Computed values

r²SCAN+rVV10 predicts that cubic LiCoIrSi [F-43m] (1/1 SL) has a volume of 11.0 Å³ per atom.

PBEsol gives CoPtCu [C2/m] a volume of 12.5 Å³ per atom.